Computed values

monoclinic NaI2 [C2/m] by GGA-PBEsol -> mean bond length between the Na site and its 9 nearest neighbours 3.621 Å